Simulation summary

Within r2SCAN, a Zn atom (bonded to 5 O; to 6 O without the defect; 3.58 Å from the defect) at an O vacancy (charge +2; the missing O was bonded to 3 In and 1 Zn; nearest metals In at 1.8 Å, Zn at 2.2 Å, In at 2.4 Å, In at 2.6 Å and Zn at 3.3 Å) in amorphous InGaZnO4 (cooled at 270 K/ps) (remark: not checked against measurements; a learned potential made the glass; includes a lasting rearrangement of the glass; without the cell's charged background, about 0.2 eV higher per unit of positive charge; with the core hole its sign may differ) is found to have an initial-state Zn 1s binding-energy shift (relative to its element's mean in the defect-free film) of 0.14 eV and an initial-state Zn 1s binding-energy shift (relative to the same atom without the defect) of 0.32 eV.